Simulation summary

According to r²SCAN, an O atom (bonded to 3 Ga; 3.24 Å from the defect) at an O vacancy with one H 2.8 Å away (charge -1; as H on metal; the missing O was bonded to 2 Ga and 1 Zn; the metals nearest to the vacant site are Ga at 1.5 Å, Zn at 1.9 Å, Ga at 2.1 Å, Zn at 3.3 Å and Ga at 3.4 Å) in amorphous Ga-Zn-O with Ga:Zn = 1:1 (remark: such values missed their lab check; a learned potential made the glass; metals trap two of the electrons) has a NQCC C_Q for ¹⁷O of 5.73 MHz and a quadrupole asymmetry parameter η of 0.45.
According to HSE06 on r2SCAN geometries, an O atom (bonded to 3 Ga; to 2 Ga without the defect; 3.98 Å from the defect) at an O vacancy holding two H (charge +2; as one H on metal and a hydroxyl; the missing O was bonded to 1 In and 2 Ga; nearest metals Ga at 1.8 Å, Ga at 1.9 Å, In at 2.5 Å, Ga at 3.2 Å and Ga at 3.6 Å) in amorphous In-Ga oxide (In:Ga = 1:5) (remark: such values missed their lab check; a learned potential made the glass) has a NQCC C_Q for ¹⁷O of 5.85 MHz.
According to HSE06 on r2SCAN geometries, an O atom (bonded to 1 Ga and 3 Zn at 1.87 to 2.22 Å) in amorphous Ga-Zn-O with Ga:Zn = 2:1 (quenched structure 7, no defects) (remark: such values missed their lab check; a learned potential made the glass; the sign means little, as η is near 1) has a NQCC C_Q for ¹⁷O of -2.56 MHz.
According to r²SCAN, an O atom (bonded to 1 In, 1 Ga and 2 Zn; to 1 In, 1 Ga and 1 Zn without the defect; 3.12 Å from the defect) at an O vacancy holding two H (charge +2; as one H on metal and a hydroxyl; the missing O was bonded to 1 Ga and 3 Zn; nearest metals Zn at 1.9 Å, Zn at 2.0 Å, Zn at 2.3 Å, Ga at 3.1 Å and Zn at 3.4 Å) in amorphous oxide with a metal composition of In:Ga:Zn = 2:1:3 (remark: such values missed their lab check; a learned potential made the glass) has a NQCC C_Q for ¹⁷O of -3.64 MHz and a quadrupole asymmetry parameter η of 0.85.
At the r²SCAN level, an O atom (bonded to 2 In and 1 Ga; 3.84 Å from the defect) at interstitial H (charge +1; as a hydroxyl; nearest metals Ga at 2.3 Å, In at 2.6 Å, In at 2.6 Å, Ga at 2.7 Å and Ga at 2.7 Å) in amorphous In-Ga-O with In:Ga = 1:2 (remark: such values missed their lab check; a learned potential made the glass) shows a NQCC C_Q for ¹⁷O of 4.33 MHz and a quadrupole asymmetry parameter η of 0.21.
At the HSE06 on r2SCAN geometries level, an O atom (bonded to 1 Ga and 2 Zn at 1.84 to 1.96 Å) in amorphous Ga-Zn-O with Ga:Zn = 1:5 (quenched structure 5, no defects) (remark: such values missed their lab check; a learned potential made the glass) shows a NQCC C_Q for ¹⁷O of 4.23 MHz.
According to LAK on r2SCAN geometries, an O atom (neighbours In at 2.10 Å (which has 5 O), In at 2.22 Å (6 O), In at 2.28 Å (6 O), In at 2.31 Å (5 O); 2.45 Å from the defect) at an O vacancy holding one H (charge +1; as H on metal; the missing O was bonded to 3 In and 1 Zn; nearest metals In at 1.8 Å, In at 2.0 Å, Zn at 2.2 Å, In at 2.4 Å and In at 3.4 Å) in amorphous In-Zn oxide (In:Zn = 5:1) (remark: such values missed their lab check; a learned potential made the glass; includes a lasting rearrangement of the glass; the sign means little, as η is near 1) has a NQCC C_Q for ¹⁷O of 1.09 MHz and a quadrupole asymmetry parameter η of 0.97.
At the r²SCAN level, an O atom (bonded to 1 In and 3 Zn at 1.98 to 2.10 Å) in amorphous In-Zn-O with In:Zn = 1:5 (quenched structure 5, no defects) (remark: such values missed their lab check; a learned potential made the glass; the sign means little, as η is near 1) shows a NQCC C_Q for ¹⁷O of 3.06 MHz and a quadrupole asymmetry parameter η of 0.94.
At the HSE06 on r2SCAN geometries level, an O atom (bonded to 1 In, 1 Ga and 1 Zn; 3.24 Å from the defect) at interstitial H (charge -1; as H on metal; nearest metals Zn at 1.6 Å, Zn at 1.8 Å, Zn at 2.6 Å, Ga at 2.9 Å and Ga at 3.4 Å) in amorphous oxide with a metal composition of In:Ga:Zn = 1:3:6 (remark: such values missed their lab check; a learned potential made the glass; usually not the lowest form at this charge; includes a lasting rearrangement of the glass) shows a NQCC C_Q for ¹⁷O of 4.30 MHz.
According to HSE06 on r2SCAN geometries, an O atom (bonded to 1 Ga and 2 Zn at 1.83 to 1.97 Å) in amorphous Ga-Zn-O with Ga:Zn = 1:2 (quenched structure 5, no defects) (remark: such values missed their lab check; a learned potential made the glass; the sign means little, as η is near 1) has a NQCC C_Q for ¹⁷O of 4.36 MHz.
According to r²SCAN, an O atom (neighbours Zn at 1.89 Å (which has 4 O), Zn at 1.95 Å (5 O), Zn at 2.05 Å (3 O), In at 2.11 Å (4 O); 2.52 Å from the defect) at an O vacancy holding one H (charge +1; as H on metal; the missing O was bonded to 2 In and 2 Zn; nearest metals Zn at 1.9 Å, In at 2.0 Å, Zn at 2.3 Å, In at 2.4 Å and Ga at 3.4 Å) in amorphous InGaZnO4 (cooled at 3 K/ps) (remark: such values missed their lab check; a learned potential made the glass) has a NQCC C_Q for ¹⁷O of -3.30 MHz and a quadrupole asymmetry parameter η of 0.77.
According to LAK on r2SCAN geometries, an O atom (bonded to 4 Zn; 3.21 Å from the defect) at an O vacancy (charge 0; the missing O was bonded to 4 Zn; nearest metals Zn at 1.6 Å, Zn at 1.7 Å, Zn at 1.8 Å, Zn at 2.4 Å and Zn at 3.4 Å) in amorphous In-Zn-O with In:Zn = 1:2 (remark: such values missed their lab check; a learned potential made the glass) has a NQCC C_Q for ¹⁷O of 2.38 MHz.
At the LAK on r2SCAN geometries level, an O atom (bonded to 2 In and 2 Zn; 3.14 Å from the defect) at an O vacancy with one H 3.3 Å away (charge -1; as H on metal; the missing O was bonded to 3 In and 1 Zn; the metals nearest to the vacant site are In at 1.8 Å, In at 1.9 Å, In at 2.0 Å, In at 3.4 Å and In at 3.5 Å) in amorphous In-Zn-O with In:Zn = 2:1 (remark: such values missed their lab check; a learned potential made the glass; metals trap two of the electrons, and in HSE06 such forms are almost never as stable as charge +1; the sign means little, as η is near 1) shows a NQCC C_Q for ¹⁷O of 2.11 MHz.
At the LAK on r2SCAN geometries level, an O atom (bonded to 2 Ga and 2 Zn; 2.60 Å from the defect) at an O vacancy with one H 3.9 Å away (charge +1; as H on metal; the missing O was bonded to 3 Ga; the metals nearest to the vacant site are Ga at 1.8 Å, Ga at 2.1 Å, Ga at 2.4 Å, Ga at 2.9 Å and Ga at 3.2 Å) in amorphous Ga-Zn-O with Ga:Zn = 5:1 (remark: such values missed their lab check; a learned potential made the glass) shows a NQCC C_Q for ¹⁷O of -3.22 MHz.
At the r²SCAN level, an O atom (bonded to 1 In, 1 Ga and 1 Zn; 3.41 Å from the defect) at an O vacancy holding two H (charge +2; as one H on metal and a hydroxyl; the missing O was bonded to 2 Ga and 2 Zn; nearest metals Zn at 1.5 Å, Ga at 1.9 Å, Zn at 2.2 Å, Ga at 2.3 Å and Ga at 3.3 Å) in amorphous oxide with a metal composition of In:Ga:Zn = 1:3:2 (remark: such values missed their lab check; a learned potential made the glass) shows a NQCC C_Q for ¹⁷O of 6.66 MHz and a quadrupole asymmetry parameter η of 0.36.
According to HSE06 on r2SCAN geometries, an O atom (bonded to 2 In and 1 Ga; 3.61 Å from the defect) at interstitial H (charge -1; as a hydroxyl; nearest metals Ga at 2.3 Å, In at 2.7 Å, In at 2.8 Å, In at 2.9 Å and In at 3.1 Å) in amorphous In-Ga oxide (In:Ga = 3:1) (remark: such values missed their lab check; a learned potential made the glass; metals trap two of the electrons, and in HSE06 such forms are almost never as stable as charge +1; includes a lasting rearrangement of the glass) has a NQCC C_Q for ¹⁷O of 5.14 MHz.
At the r²SCAN level, an O atom (bonded to 4 In; 3.71 Å from the defect) at an O vacancy holding one H (charge +1; as H on metal; the missing O was bonded to 2 In and 1 Ga; nearest metals Ga at 1.9 Å, In at 2.1 Å, In at 2.2 Å, In at 3.4 Å and In at 3.6 Å) in amorphous In-Ga-O with In:Ga = 2:1 (remark: such values missed their lab check; a learned potential made the glass) shows a NQCC C_Q for ¹⁷O of 2.62 MHz and a quadrupole asymmetry parameter η of 0.71.
At the LAK on r2SCAN geometries level, an O atom (bonded to 4 Ga; 3.67 Å from the defect) at an O vacancy holding one H (charge -1; as H on metal; the missing O was bonded to 3 Ga; nearest metals Ga at 1.5 Å, Ga at 1.7 Å, Ga at 2.0 Å, Ga at 3.1 Å and Ga at 3.3 Å) in non-crystalline Ga₂O₃ (remark: such values missed their lab check; a learned potential made the glass; metals trap two of the electrons) shows a NQCC C_Q for ¹⁷O of 1.41 MHz.
According to HSE06 on r2SCAN geometries, an O atom (bonded to 3 In and 1 Ga; 3.80 Å from the defect) at interstitial H (charge +1; as a hydroxyl; nearest metals In at 2.4 Å, Zn at 2.6 Å, In at 2.6 Å, In at 2.9 Å and Ga at 3.0 Å) in amorphous oxide with a metal composition of In:Ga:Zn = 3:1:1 (remark: such values missed their lab check; a learned potential made the glass) has a NQCC C_Q for ¹⁷O of -2.74 MHz.
According to r²SCAN, an O atom (bonded to 1 In, 1 Ga and 1 Zn; 3.71 Å from the defect) at an O vacancy holding one H (charge +1; as H on metal; the missing O was bonded to 2 Ga and 1 Zn; nearest metals Ga at 1.8 Å, Zn at 2.2 Å, Ga at 2.9 Å, Zn at 3.1 Å and Zn at 3.2 Å) in amorphous In-Ga-Zn oxide (In:Ga:Zn = 1:1:2) (remark: such values missed their lab check; a learned potential made the glass; includes a lasting rearrangement of the glass) has a NQCC C_Q for ¹⁷O of 3.92 MHz and a quadrupole asymmetry parameter η of 0.80.
According to r²SCAN, an O atom (bonded to 1 In and 2 Ga; 2.72 Å from the defect) at an O vacancy holding one H (charge -1; as H on metal; the missing O was bonded to 1 In and 2 Ga; nearest metals Ga at 1.6 Å, Ga at 1.6 Å, In at 2.3 Å, In at 3.4 Å and Ga at 3.6 Å) in amorphous In-Ga oxide (In:Ga = 1:1) (remark: such values missed their lab check; a learned potential made the glass; metals trap two of the electrons, and in HSE06 such forms are almost never as stable as charge +1) has a NQCC C_Q for ¹⁷O of 6.11 MHz and a quadrupole asymmetry parameter η of 0.50.
At the r²SCAN level, an O atom (bonded to 3 In and 1 Ga; 3.60 Å from the defect) at interstitial H (charge -1; as a hydroxyl; nearest metals Zn at 2.6 Å, In at 2.6 Å, In at 2.9 Å, In at 2.9 Å and In at 3.0 Å) in amorphous oxide with a metal composition of In:Ga:Zn = 2:1:2 (remark: such values missed their lab check; a learned potential made the glass; it may ionize in a larger cell; metals trap two of the electrons, and in HSE06 such forms are almost never as stable as charge +1) shows a NQCC C_Q for ¹⁷O of 1.97 MHz and a quadrupole asymmetry parameter η of 0.57.
According to HSE06 on r2SCAN geometries, an O atom (bonded to 3 In; 3.58 Å from the defect) at interstitial H (charge -1; as a hydroxyl; nearest metals In at 2.5 Å, In at 2.6 Å, In at 2.8 Å, In at 2.9 Å and In at 3.3 Å) in amorphous In2O3 (remark: such values missed their lab check; a learned potential made the glass; it may ionize in a larger cell; metals trap two of the electrons, and in HSE06 such forms are almost never as stable as charge +1) has a NQCC C_Q for ¹⁷O of 5.09 MHz.
At the r²SCAN level, an O atom (bonded to 1 In, 1 Ga and 1 Zn; 3.66 Å from the defect) at interstitial H (charge -1; as a hydroxyl; nearest metals In at 2.6 Å, In at 2.7 Å, In at 2.8 Å, Zn at 3.2 Å and In at 3.2 Å) in amorphous oxide with a metal composition of In:Ga:Zn = 4:1:1 (remark: such values missed their lab check; a learned potential made the glass; it may ionize in a larger cell; metals trap two of the electrons, and in HSE06 such forms are almost never as stable as charge +1) shows a NQCC C_Q for ¹⁷O of 5.64 MHz and a quadrupole asymmetry parameter η of 0.22.